Simulation summary

Within transition-state theory on RPBE//r2SCAN+rVV10, the etch step (*O)2SiF2 + PF5(g) → (*O)SiF3 + *OPF4 (PF5 breaking the Si-O back bond) on α-quartz SiO2(0001) with 9.7 geminal silanols per nm² (1.44 nm² cell) (remark: r2SCAN+rVV10 missed its lab check on barriers) is found to have a log10 of the rate of passage through the TS in s⁻¹ per free site from the gas-phase reactant at 1 Torr and 25 °C of -76.0, a log10 of the rate of passage through the TS in s⁻¹ per free site from the gas-phase reactant at 1 Torr and 250 °C of -43.8 and a log10 of the rate of passage through the TS in s⁻¹ per free site from the gas-phase reactant at 1 Torr and 600 °C of -26.4.

Within transition-state theory on r2SCAN+rVV10, the etch step (*Si)2(*SiBr)SiBr + Br2(g) → (*Si)(*SiBr)SiBr2 + *SiBr (Br2 breaking the Si-Si back bond) on mono-Br-terminated Si(100)-(2×1) (one Br bonded to each dimer atom) (1.18 nm² slab cell) (remark: this method missed its lab check on barriers; a lower path may exist) is found to have a lg(r/s⁻¹) per free surface site at 25 °C, starting from the gas at a pressure of 1 Torr of -29.7, a lg(r/s⁻¹) per free surface site at 250 °C, starting from the gas at a pressure of 1 Torr of -16.1, a lg(r/s⁻¹) per free surface site at 600 °C, starting from the gas at a pressure of 1 Torr of -8.7, a log10(k/s⁻¹) from the adsorbed state at 25 °C of -22.9, a log10(k/s⁻¹) from the adsorbed state at 250 °C of -7.9 and a log10(k/s⁻¹) from the adsorbed state at 600 °C of 0.1.